Computed values

Q: What does HSEsol give for a neutral missing indium atom (site 2 of 2) in Zn3In2Ge3N8 (space group Cmm2) (32 atoms per supercell)?
A: The electronic DOS in a window of about ±0.4 eV centered on the Fermi energy is 0.148 states/eV per atom.

Task: estimate the r2SCAN result for neutral antisite iridium on the zinc sublattice (site 3 of 4) in IrCuZn6 (space group Pmm2) (32-atom cell, chemical potentials of the pure elements).
Answer: defect formation enthalpy ΔHf 0.13 eV